DFT results

Nb5Fe in P4/mmm, no. 123 by MACE-MPA-0 (machine-learned potential) → B0 186 GPa
CoAlGe in P4/nmm, no. 129, under biaxial strain of +2% in the (110) plane, other dimensions fixed by DFT-r2SCAN → net magnetic moment μ 0.20 μB per atom
Al2AsSb in P-4m2, +2.4% biaxial strain in the (001) plane, other dimensions held by WC → calculated bandgap 0.65 eV
InBPSb in P21/m, no. 11 by DFT-PBEsol → mean density of states in a window of roughly ±0.2 eV centred on EF 0.338 states/eV per atom